DFT results

HSE06 gives cubic spinel CdIn2O4 a min. optical phonon freq. at Γ (imag. as negative) of 90.11 1/cm.

HSE06 predicts that SrCdS2O8 (P-3m1, No. 164) has a min. optical phonon freq. at Γ (imag. as negative) of -44.86 1/cm.

PBEsol gives HgZnCdSe3 (Cc, No. 9) (-2% uniaxial strain parallel to [010]) a min. optical phonon freq. at Γ (imag. as negative) of 26.55 1/cm.

r2SCAN gives B8 MgTe a min. optical phonon freq. at Γ (imag. as negative) of 92.72 1/cm, an average electronic part of the relative permittivity of 7.589 and a long-wavelength index of refraction (isotropic average) of 2.755.

PBEsol predicts that Zr3AgZn2 (P4/mmm, No. 123) (biaxial ε∥ = +0.8%, (001) plane) has a min. optical phonon freq. at Γ (imag. as negative) of 80.91 1/cm.

rVV10 gives HfPbSe3Te (P3m1, No. 156) (biaxial ε∥ = +2.4%, (0001) plane) a min. optical phonon freq. at Γ (imag. as negative) of 16.02 1/cm.

PBEsol predicts that ordered Zn0.5Cd0.5Ga2O4 (C2/m, No. 12) has a min. optical phonon freq. at Γ (imag. as negative) of 73.56 1/cm.

r2SCAN gives ordered GeS0.2Se0.4Te0.4 (R3m, No. 160) a min. optical phonon freq. at Γ (imag. as negative) of 34.85 1/cm.

PET-OMat-S (machine-learned potential) predicts that CoGe2 (Cmce, No. 64) (biaxial ε∥ = +1.5%, (001) plane) has a min. optical phonon freq. at Γ (imag. as negative) of 101.2 1/cm.

r2SCAN gives InAgSn8 (C222, No. 21) a min. optical phonon freq. at Γ (imag. as negative) of 11.25 1/cm.

rVV10 predicts that HfSn2Se6 (R-3, No. 148) (+1.2% uniaxial strain parallel to [11-20]) has a min. optical phonon freq. at Γ (imag. as negative) of 19.01 1/cm.

r2SCAN+rVV10 predicts that WSn3S5Se3 (Pm) has a min. optical phonon freq. at Γ (imag. as negative) of 42.38 1/cm.

LDA predicts that PbCdSn2Se4 (P2/m, No. 10) (biaxial ε∥ = +0.8%, (001) plane) has a min. optical phonon freq. at Γ (imag. as negative) of 38.22 1/cm.

r2SCAN gives InAlS3 (Cc, No. 9) a min. optical phonon freq. at Γ (imag. as negative) of 59.52 1/cm.

r2SCAN gives ordered CaCuAs0.5Sb0.5 (P-6m2, No. 187) (biaxial ε∥ = -1.2%, (10-10) plane) a min. optical phonon freq. at Γ (imag. as negative) of 61.57 1/cm.

PET-OMAD-S (machine-learned potential) predicts that wurtzite InN (P63mc, No. 186) has a min. optical phonon freq. at Γ (imag. as negative) of 78.97 1/cm.

PBEsol gives BaSrMgTeO6 (Cm, No. 8) a min. optical phonon freq. at Γ (imag. as negative) of 13.85 1/cm, an average electronic part of the relative permittivity of 3.959 and a long-wavelength index of refraction (isotropic average) of 1.990.

r2SCAN+D3(BJ) gives CaAl2S4 (R-3m, No. 166) (shear strain of +3% between the [1-100] and [0001] directions) a min. optical phonon freq. at Γ (imag. as negative) of 55.88 1/cm.

r2SCAN predicts that V3C2N (Immm) (+1% biaxial strain in the (001) plane) has a min. optical phonon freq. at Γ (imag. as negative) of -87.00 1/cm.

PET-MAD-S 1.6 (machine-learned potential) gives ScRhAu2 (P4/mmm) a min. optical phonon freq. at Γ (imag. as negative) of 90.84 1/cm.

HSE06 gives ordered Cs0.4Li0.6At (C2/m, No. 12) (+3.6% (100) biaxial strain, out-of-plane dimension fixed) a min. optical phonon freq. at Γ (imag. as negative) of -75.39 1/cm.

PBEsol predicts that Rh3In4 (R-3m, No. 166) has a min. optical phonon freq. at Γ (imag. as negative) of 78.64 1/cm, a phonon-limited basal-plane resistivity at 300 K of 9.885 μΩ·cm, a phonon-limited resistivity along the c axis at 300 K of 17.51 μΩ·cm, a λ of 0.239 and an electron mean free path λ (300 K) of 12.20 nm.

HSE06 predicts that Mo2IrSi3 (P4/mmm, No. 123) (biaxial ε∥ = +2%, (110) plane) has a min. optical phonon freq. at Γ (imag. as negative) of 36.19 1/cm.

r2SCAN predicts that Sr2Si3GeO10 (P-1) (on the lattice of Ca2Si3GeO10) has a min. optical phonon freq. at Γ (imag. as negative) of 67.73 1/cm, an average electronic part of the relative permittivity of 3.218 and a long-wavelength index of refraction (isotropic average) of 1.794.